Calculated properties

Ag2GeTeS2 (Imm2), holes | r2SCAN + spin-orbit coupling (remark: The undoped crystal's own electrons and holes change the coefficient by 10 μV/K or more up to 10¹⁸ per cm³ at 600 K and up to 10¹⁹ at 900 K, and the second set's often at heavier doping and lower temperature too. Those values, of which some even have their sign reversed, hang on the gap, and on giving electrons and holes the same relaxation time. r2SCAN usually makes a gap too narrow. HSE06 gives these bands a gap of 0.97 eV) | Seebeck coefficient at 600 K (doping 1e+18 per cm³): 267 μV/K | Seebeck coefficient at 600 K (doping 1e+19 per cm³): 365 μV/K | Seebeck coefficient at 600 K (doping 1e+20 per cm³): 187 μV/K | Seebeck coefficient at 600 K (doping 1e+21 per cm³): 64 μV/K
InCrO<sub>4</sub>F (C2/m) | DFT-r2SCAN | energy above hull: 0.0 meV/atom | cohesive energy: 4.56 eV/atom | density: 3.80 g/cm³
Ba2HoRuO6 (Fm-3m), at 300 K | DFT-r2SCAN | frequency below which heat is carried in 100 nm grains (50%): 124 cm-1 | frequency below which heat is carried in 100 nm grains (90%): 222 cm-1
ordered In<sub>0.75</sub>Al<sub>0.25</sub>N (Cm) | DFT-r2SCAN | rms displacement along one axis at 0 K (In): 0.034 Å | rms displacement along one axis at 0 K (Al): 0.045 Å | rms displacement along one axis at 0 K (N): 0.052 Å
Sc<sub>3</sub>Se<sub>2</sub>S<sub>2</sub> (C2/m) | DFT-r2SCAN | vibrational free energy (50 K): 37 meV/atom | vibrational free energy (100 K): 34 meV/atom | vibrational free energy (200 K): 19 meV/atom | vibrational free energy (298 K): -6 meV/atom | vibrational free energy (600 K): -125 meV/atom | vibrational free energy (1000 K): -342 meV/atom
LuAlO3 (Imma) | DFT-r2SCAN | static dielectric constant: 29.1 [experiment: LuAlO3 (orthorhombic, Pnma): static permittivity 12 (film, accumulation capacitance)]
BaP<sub>4</sub>Te<sub>2</sub> (Pnma) | r2SCAN+rVV10 | rms displacement along one axis at 298 K (Ba): 0.119 Å | rms displacement along one axis at 298 K (P): 0.100 Å | rms displacement along one axis at 298 K (Te): 0.117 Å
In<sub>2</sub>Sn<sub>2</sub>O<sub>7</sub> (Fd-3m) | DFT-r2SCAN (remark: without LO-TO splitting) | highest zone-center phonon frequency: 783 cm⁻¹
LiLa4CuO8 (Cmmm), holes | r2SCAN + spin-orbit coupling (remark: The undoped crystal's own electrons and holes change the coefficient by 10 μV/K or more up to 10¹⁹ per cm³ at 900 K, and the second set's often at heavier doping and lower temperature too. Those values hang on the gap, and on giving electrons and holes the same relaxation time. r2SCAN usually makes a gap too narrow. HSE06 gives these bands a gap of 2.64 eV) | Seebeck coefficient at 300 K (doping 1e+18 per cm³): 674 μV/K | Seebeck coefficient at 300 K (doping 1e+19 per cm³): 476 μV/K | Seebeck coefficient at 300 K (doping 1e+20 per cm³): 279 μV/K | Seebeck coefficient at 300 K (doping 1e+21 per cm³): 95 μV/K
AlH3 (Cmcm) | DFT-r2SCAN | highest phonon frequency: 2071 cm-1 | mean phonon frequency: 928 cm-1 | Debye temperature of the mean phonon frequency: 1780 K | widest phonon gap: 446 cm-1 | zero point energy: 172.6 meV/atom | isochoric specific heat at 298 K: 1.29 J/(g K)
Ba3CeZrS6 (R-3c), at 600 K | r2SCAN+rVV10 | lattice thermal conductivity: 1.0 W/(m K) | isotopically pure lattice thermal conductivity: 1.0 W/(m K) | lattice thermal conductivity in 100 nm grains: 0.85 W/(m K) | lattice thermal diffusivity: 0.68 mm²/s | isochoric heat capacity: 1.51 MJ/(m³ K) | heat capacity weighted anharmonic linewidth percent of frequency: 4.3
CaRu2As2 (I4/mmm), holes | r2SCAN + spin-orbit coupling (remark: The undoped crystal's own electrons and holes change the coefficient by 10 μV/K or more up to 10²¹ per cm³ at 300 K, up to 10²¹ at 600 K and up to 10²¹ at 900 K, and the second set's often at heavier doping and lower temperature too. Those values, of which some even have their sign reversed, hang on the overlap, and on giving electrons and holes the same relaxation time. r2SCAN can close a real gap. HSE06 gives these bands no gap) | Seebeck coefficient at 300 K (doping 1e+18 per cm³): -2 μV/K | Seebeck coefficient at 300 K (doping 1e+19 per cm³): -2 μV/K | Seebeck coefficient at 300 K (doping 1e+20 per cm³): -2 μV/K | Seebeck coefficient at 300 K (doping 1e+21 per cm³): -2 μV/K
Ba2GeO4 (P21/c), electrons | r2SCAN + spin-orbit coupling | Seebeck coefficient at 600 K (doping 1e+18 per cm³): -470 μV/K | Seebeck coefficient at 600 K (doping 1e+19 per cm³): -276 μV/K | Seebeck coefficient at 600 K (doping 1e+20 per cm³): -109 μV/K
low-temperature Li<sub>3</sub>AsO<sub>4</sub> | DFT-r2SCAN | mean phonon frequency (Li): 427 cm-1 | mean phonon frequency (As): 329 cm-1 | mean phonon frequency (O): 468 cm-1
BaSbAsO6 (P312) | DFT-r2SCAN | elastic constant (C11): 236 GPa | elastic constant (C12): 104 GPa | elastic constant (C13): 53.8 GPa | elastic constant (C33): 132 GPa | elastic constant (C44): 37.6 GPa | elastic constant (C15): 18.2 GPa
SrIrGe<sub>3</sub> (I4mm) | DFT-r2SCAN | rms displacement along one axis at 298 K (Sr): 0.091 Å | rms displacement along one axis at 298 K (Ir): 0.071 Å | rms displacement along one axis at 298 K (Ge): 0.089 Å
MnGe (P6/mmm) | DFT-PBEsol | resistivity at 300 K (a): 57 μΩ cm | resistivity at 300 K (c): 10 μΩ cm
Ca<sub>2</sub>ZnN<sub>2</sub> (I4/mmm), at T = 600 K | DFT-r2SCAN | lattice thermal conductivity within one 100 nm grain (a): 3.9 W/(m K) | lattice thermal conductivity within one 100 nm grain (b): 3.9 W/(m K) | lattice thermal conductivity within one 100 nm grain (c): 6.0 W/(m K)
RuSi<sub>2</sub> (Cmce), n-type carriers | r2SCAN + spin-orbit coupling (remark: The undoped crystal's own electrons and holes change the coefficient by 10 μV/K or more up to 10¹⁸ per cm³ at 600 K and up to 10¹⁹ at 900 K, and the second set's often at heavier doping and lower temperature too. Those values, of which some even have their sign reversed, hang on the gap, and on giving electrons and holes the same relaxation time. HSE06 gives these bands a gap of 1.13 eV) | Seebeck coefficient at 600 K (doping 1e+18 per cm³): -756 μV/K | Seebeck coefficient at 600 K (doping 1e+19 per cm³): -569 μV/K | Seebeck coefficient at 600 K (doping 1e+20 per cm³): -373 μV/K | Seebeck coefficient at 600 K (doping 1e+21 per cm³): -189 μV/K
Ba<sub>2</sub>Y(BO<sub>3</sub>)<sub>2</sub>Cl (P2<sub>1</sub>/m), at T = 300 K | DFT-r2SCAN | frequency below which heat is carried (50%): 43 cm-1 | frequency below which heat is carried (90%): 216 cm-1
Sb<sub>2</sub>SeS<sub>2</sub> (Pnma) | r2SCAN + spin-orbit coupling (remark: The undoped crystal's own electrons and holes change the coefficient by 10 μV/K or more up to 10¹⁸ per cm³ at 600 K and up to 10¹⁹ at 900 K, and the second set's often at heavier doping and lower temperature too. Those values, of which some even have their sign reversed, hang on the gap, and on giving electrons and holes the same relaxation time. r2SCAN usually makes a gap too narrow. HSE06 gives these bands a gap of 0.73 eV) | undoped Seebeck coefficient (c, 300 K): 442 μV/K | undoped Seebeck coefficient (c, 600 K): 200 μV/K | undoped Seebeck coefficient (c, 900 K): 90 μV/K
L12 ScAl3 (Pm-3m), holes | HSE06 + spin-orbit coupling | Seebeck coefficient at 900 K (doping 1e+18 per cm³): 2 μV/K | Seebeck coefficient at 900 K (doping 1e+19 per cm³): 2 μV/K | Seebeck coefficient at 900 K (doping 1e+20 per cm³): 2 μV/K | Seebeck coefficient at 900 K (doping 1e+21 per cm³): 1 μV/K
MnNbMoO<sub>6</sub> (P4<sub>2</sub>nm) | r2SCAN+U and HSE06 (remark: signs depend on the cell's orientation) | piezoelectric stress coefficient (e15): 4.16 C/m² | piezoelectric stress coefficient (e31): -0.29 C/m² | piezoelectric stress coefficient (e33): 0.59 C/m²
BaLaAuS3 (Cmcm), electrons | r2SCAN + spin-orbit coupling | highest power factor over relaxation time (with a coefficient of at least 100 microvolt per K, 300 K): 7.4 ×10¹⁰ W/(m K² s)
SrGa<sub>2</sub>P<sub>2</sub> (R-3m) | r2SCAN + spin-orbit coupling (remark: The undoped crystal's own electrons and holes change the coefficient by 10 μV/K or more up to 10¹⁸ per cm³ at 600 K and up to 10¹⁹ at 900 K, and the second set's often at heavier doping and lower temperature too. Those values hang on the gap, and on giving electrons and holes the same relaxation time. r2SCAN usually makes a gap too narrow. HSE06 gives these bands a gap of 0.56 eV) | undoped conductivity over relaxation time (a, 300 K): 0.0058 ×10¹⁸ per Ω m s | undoped conductivity over relaxation time (a, 600 K): 0.27 ×10¹⁸ per Ω m s | undoped conductivity over relaxation time (a, 900 K): 1.2 ×10¹⁸ per Ω m s | undoped conductivity over relaxation time (c, 300 K): 0.011 ×10¹⁸ per Ω m s | undoped conductivity over relaxation time (c, 600 K): 0.49 ×10¹⁸ per Ω m s | undoped conductivity over relaxation time (c, 900 K): 2.0 ×10¹⁸ per Ω m s
ordered Zr<sub>0.5</sub>Ti<sub>0.5</sub>O<sub>2</sub> (P1) | DFT-r2SCAN | powder d: 2.81 pm/V | largest d with pump and harmonic polarised alike: 5.72 pm/V | Miller ratio: 0.029 pm/V
Sr2V2O7 (C2/m), holes | HSE06 + spin-orbit coupling | Seebeck coefficient at 900 K (doping 1e+18 per cm³): 834 μV/K | Seebeck coefficient at 900 K (doping 1e+19 per cm³): 636 μV/K | Seebeck coefficient at 900 K (doping 1e+20 per cm³): 438 μV/K | Seebeck coefficient at 900 K (doping 1e+21 per cm³): 244 μV/K
ordered Hf<sub>0.5</sub>Ti<sub>0.5</sub>O<sub>2</sub> (P2/c), at T = 300 K | DFT-r2SCAN | median free path (heat carriers): 14 nm | median speed (heat carriers): 3.1 km/s | median lifetime (heat carriers): 4.6 ps
C<sub>6</sub>H<sub>4</sub>N<sub>10</sub>S<sub>2</sub>Zn (C2/c), hole transport | r2SCAN + spin-orbit coupling (remark: The undoped crystal's own electrons and holes change the coefficient by 10 μV/K or more up to 10¹⁸ per cm³ at 900 K, and the second set's often at heavier doping and lower temperature too. Those values hang on the gap, and on giving electrons and holes the same relaxation time. r2SCAN usually makes a gap too narrow. HSE06 gives these bands a gap of 2.39 eV; The holes are so heavy that they may hop rather than move in bands, which the calculation assumes) | highest power factor over relaxation time (300 K): 6.2 ×10¹⁰ W/(m K² s) | highest power factor over relaxation time (600 K): 7.6 ×10¹⁰ W/(m K² s) | highest power factor over relaxation time (900 K): 7.0 ×10¹⁰ W/(m K² s)
BaZnGa6 (P4/mmm) | DFT-r2SCAN | plasma energy (a): 6.0 eV | plasma energy (c): 3.6 eV
SbF<sub>5</sub> (C2/c) | r2SCAN+rVV10 | mean phonon frequency (Sb): 234 cm-1 | mean phonon frequency (F): 329 cm-1
As<sub>2</sub>TeSe<sub>6</sub> (C2/m) | r2SCAN+rVV10 | vibrational free energy (50 K): 22 meV/atom | vibrational free energy (100 K): 16 meV/atom | vibrational free energy (200 K): -9 meV/atom | vibrational free energy (298 K): -46 meV/atom | vibrational free energy (600 K): -203 meV/atom | vibrational free energy (1000 K): -470 meV/atom